HSE06 hybrid DFT predicts that the (Sr_{Hf}–N_{O}) defect complex in hafnium oxide in Pca21, orthorhombic (charge 0, spin 1/2, on the O site with 3 Hf at a mean 2.10 Å, about C1 symmetry, nucleus: O with 3 Hf at 2.06 to 2.15 Å, 2.65 Å from the atom with the most spin) (remark: the electron may be partly the host's own) has a net p spin on the atom (in its PAW sphere) of 0.026 electrons.
HSE06 hybrid DFT gives the (Ge_{Zr}–Cl_{O}) defect complex in monoclinic zirconia (charge 0, spin 1/2, on the O site with 3 Zr at a mean 2.09 Å, about C1 symmetry, nucleus: O with 1 Ge at 1.82 Å and 2 Zr at 2.06 to 2.17 Å, 1.82 Å from the atom with the most spin) (remark: this charge is never the stable one) a net p spin on the atom (in its PAW sphere) of 0.040 electrons.
HSE06 hybrid DFT predicts that the (Cu_{i}–Ca_{Al}) defect complex in alpha-alumina (charge -1, spin 1/2, about C3 symmetry, nucleus: O with 4 Al at 1.83 to 2.02 Å, 4.82 Å from the atom with the most spin, mean of 3 alike) (remark: this charge is never the stable one) has a net p spin on the atom (in its PAW sphere) of 0.001 electrons.